Computed values

According to r2SCAN, trigonal Nd₃N₂S (P3̄m1, no. 164) (remark: 4f moments left out) has a total magnetic moment per atom of 0.00 μ_B/atom. According to r2SCAN, hexagonal ScHfN₂ (scandium hafnium nitride) (P6₃/mmc, no. 194) (remark: the magnetic order is undecided) has a total magnetic moment per atom of 0.05 μ_B/atom.